First-principles data

Formula; Case; Functional; Remark; Result
Si dangling bond bonded to two O atoms and one Si atom near the interface between SiO2 and Si(001) in model 2; 0.9 Å into the amorphous SiO2 from interface 1, total charge 0, reaction: Si-F → bare Si + F in a nearby bond; HISS; "one path at one site in one model; a route with other bond changes is lower; not checked against measurements"; activation energy of the forward reaction 3.28 eV
N3≡Ga• dangling bond near the SiO2/Al0.25Ga0.75N polar-face interfaces; 0.6 Å into the Al0.25Ga0.75N from interface 1, the metal face, (0001), of Al0.25Ga0.75N against SiO2, total charge 0, reaction: among the atoms of Ga-H + HCl, a step that breaks Ga-O, Ga-H and Cl-H and forms Al-Cl and H-H; HSE06; "one path at one site in one model; a more direct path may be much lower; an end point may not be fully relaxed; may include a change elsewhere in the stack; the climb out of an intermediate well exceeds this barrier; more than one step, with one saddle converged; not checked against measurements"; activation energy of the forward reaction 0.12 eV
ordinary near-interface O atom in the a-Al2O3/SnO(001) system; 2.7 Å into the amorphous Al2O3 from interface 1, total charge +1, reaction: O-H → H on another O, sought towards the channel's middle; r2SCAN+rVV10; "one path at one site in one model; not checked against measurements"; "activation energy of the forward reaction 0.73 eV; E_TS − E_FS 2.12 eV; energy difference between final and initial states, E_f − E_i -1.39 eV"
a Ge dangling bond (backed by three Si) near the interface of SiO2 on relaxed Si0.75Ge0.25(001); 0.5 Å into the Si0.75Ge0.25 from interface 2, total charge +1, reaction: Ge-H + H in a bond of the channel → bare Ge + H2; r2SCAN; "one path at one site in one model; may include a change elsewhere in the stack; the reactants have a lower arrangement; the same calculation in HSE06 missed its lab check"; "activation energy of the forward reaction 1.38 eV; energy difference between final and initial states, E_f − E_i 0.82 eV"
threefold-coordinated Si atom bonded to two Si and one O, close to the HfO2/Si(001) interface; 0.4 Å into the Si from interface 1, the upper (001) face of Si against HfO2, total charge 0, reaction: Si-F + H2O → Si-OH + HF; r2SCAN+rVV10; "one path at one site in one model; an end point may not be fully relaxed; more than one step, with one saddle converged; not checked against measurements"; "activation energy of the forward reaction 0.69 eV; E_TS − E_FS 0.05 eV"
arsenic dangling bond with two Ga back-bond neighbors near the interface between Al2O3 and As-terminated GaAs(001); 0.7 Å into the GaAs from interface 1, the upper As-terminated (001) face of GaAs against Al2O3, total charge 0, reaction: As-H + H′2 → As-H′ + HH′; RPBE; "one path at one site in one model; an end point may not be fully relaxed; more than one step, with one saddle converged; not checked against measurements"; activation energy of the forward reaction 0.74 eV
an O dangling bond (backed by one Al) near the interface of amorphous Al2O3 on monolayer MoS2; 0.9 Å into the amorphous Al2O3 from interface 2, total charge 0, reaction: O-H + H′2 → O-H′ + HH′; r2SCAN+rVV10; "one path at one site in one model; not checked against measurements"; "activation energy of the forward reaction 1.77 eV; E_TS − E_FS 1.77 eV; energy difference between final and initial states, E_f − E_i 0.00 eV"
an N vacancy near the interface of SiO2 on the polar faces of GaN; 5.9 Å into the GaN from interface 2, the N face, (000-1), of GaN against SiO2, total charge +1, reaction: the N vacancy + H2 → 2 H on its cations; r2SCAN; "one path at one site in one model; the H2 is bound to the site; not checked against measurements"; "activation energy of the forward reaction 0.07 eV; E_TS − E_FS 1.87 eV; energy difference between final and initial states, E_f − E_i -1.80 eV"
V_O near the orthorhombic HfO2(100)/amorphous SiO2 interface; 0.6 Å into the amorphous SiO2 from interface 1, total charge +1, reaction: H in the O vacancy → the vacancy + H on a nearby anion; r2SCAN; "one path at one site in one model; not checked against measurements"; "activation energy of the forward reaction 2.39 eV; E_TS − E_FS 0.44 eV; energy difference between final and initial states, E_f − E_i 1.95 eV"
near-interface dangling-bond defect on a C atom bonded to three Si atoms, in SiO2 on the polar (0001)/(000-1) surfaces of 4H-SiC; 0.8 Å into the 4H-SiC from interface 2, the C face, (000-1), of 4H-SiC against SiO2, total charge 0, reaction: C• + NH3 → C-NH2 + H; RPBE; "one path at one site in one model; not checked against measurements"; "activation energy of the forward reaction 1.72 eV; E_TS − E_FS 0.67 eV; energy difference between final and initial states, E_f − E_i 1.05 eV"
regular Si-O bond near the interface of SiO2-covered Si0.5Ge0.5(001) strained to the Si lattice constant; 0.6 Å into the Si0.5Ge0.5 from interface 1, total charge 0, reaction: Si-O + HF → Si-F + H-O; HISS; "one path at one site in one model; not checked against measurements"; "activation energy of the forward reaction 1.06 eV; E_TS − E_FS 0.53 eV; energy difference between final and initial states, E_f − E_i 0.53 eV"